Computed values

formula, system, method, remark, energy change on dissociation at 0 K [eV]
gas-phase dissociation TaCl4(NHtBu)⁺ → TaCl3(NHtBu) + Cl⁺, -, ωB97M-V//ωB97X-D3(BJ), not checked against measurements; the ion is at best metastable, 7.95
gas-phase dissociation HfCp⁺ → Hf⁺ + Cp, -, ωB97M-V//ωB97X-D3(BJ), not checked against measurements; a ground state's spin is unsure; spin-contaminated; an atom's spin-orbit lowering may be too small, 4.68
gas-phase dissociation MoCpF2⁻ → MoF2⁻ + Cp, -, ωB97M-V//ωB97X-D3(BJ), not checked against measurements; a ground state's spin is unsure, 3.61
gas-phase dissociation AlMe2(CF3)⁻ → AlMe(CF3)⁻ + CH3, -, ωB97M-V//ωB97X-D3(BJ), not checked against measurements, 2.41
gas-phase dissociation C2F5Cl⁻ (much stretched) → C2F5⁻ + Cl, parent molecule: chloropentafluoroethane, ωB97M-V//ωB97X-D3(BJ), not checked against measurements, 2.32
H⁺ loss from the rearranged gas-phase MoH2F4⁺ ion to give MoHF4, -, ωB97M-V//ωB97X-D3(BJ), not checked against measurements, 6.78
the gas-phase dissociation IF7⁺ (in loosely held pieces) → IF6 + F⁺, -, ωB97M-V//ωB97X-D3(BJ), not checked against measurements, 7.04
gas-phase dissociation Mg(iPr)Cl⁻ → Mg(iPr)⁻ + Cl, -, ωB97M-V//ωB97X-D3(BJ), not checked against measurements, 4.48
gas-phase reaction TeO(OH)2⁻ → Te(OH)2 + O⁻, -, ωB97M-V//ωB97X-D3(BJ), not checked against measurements, 3.73
the gas-phase dissociation ReF3⁺ → ReF2 + F⁺, -, ωB97M-V//ωB97X-D3(BJ), "not checked against measurements; unsure, as CCSD(T) disagrees", 13.23
gas-phase elimination of atomic sulfur from MoO2S⁺ yielding MoO2⁺, -, ωB97M-V//ωB97X-D3(BJ), not checked against measurements, 3.12
the gas-phase dissociation Al(SiH3)⁺ → Al⁺ + SiH3, -, ωB97M-V//ωB97X-D3(BJ), not checked against measurements, 0.79